DFT results

## orthorhombic ordered Cd$_{0.6}$Zn$_{0.4}$S$_{0.4}$Te$_{0.6}$ (Imm2)
hybrid DFT (HSE06) results
calculated smallest direct gap: 1.552 eV

## Y4Ag4Se3STe4 (Pm), +5.4% shear strain between [001] and [010]
DFT (PBEsol) results
calculated smallest direct gap: 1.408 eV